Computed values

[r2SCAN+rVV10] unsupported (110) nanosheet of 4 cation layers taken from the Pbcn polymorph of GeO2 (isostructural with α-PbO2), H2O adsorbed on both surfaces at 3 per 33 Å² each, indexed to lattice parameters 4.3, 5.3 and 4.8 Å (remark: not checked against measurements): effective coordination number in cation layer 1 (counted from the surface, mean of both faces) = 5.9, effective coordination number in cation layer 2 (counted from the surface, mean of both faces) = 6.0